Simulation summary

| crystal | symmetry | theory | modulus of elasticity in shear [GPa] | modulus of elasticity in tension [GPa] |
|---|---|---|---|---|
| La2Be2GeO7 | P-421m | r2SCAN meta-GGA | 75 | 194 |